Calculated properties

Task: estimate the r²SCAN result for orthorhombic ErNiSn (Pnma).
Answer: real dielectric function ε<sub>1</sub>(633 nm) 1.8 and ε″(633 nm) 16

Q: What does r²SCAN give for orthorhombic Au<sub>2</sub>Al (Pnma)?
A: The real dielectric function ε<sub>1</sub>(633 nm) is -10 and the ε″(633 nm) is 26.